With HSE, we obtain for $\mathrm{Ge_{Si}}$ in amorphous N$_{57.14}$Si$_{42.86}$ (mean over sites) (remark: this method missed its lab check in oxides; a learned potential made the glass; only 1 of 6 sites gave a value) an E$_t$ − E$_V$, vertical transition 0 → +1 of -0.28 eV, a vertical trap depth below the conduction band edge for q = 0 → +1 of 4.19 eV, an E$_t$ − E$_V$, vertical transition -1 → 0 of 1.56 eV, a vertical trap depth below the conduction band edge for q = -1 → 0 of 2.55 eV, an E$_t$ − E$_V$, vertical transition -1 → -2 of 4.31 eV and a vertical trap depth below the conduction band edge for q = -1 → -2 of -0.20 eV.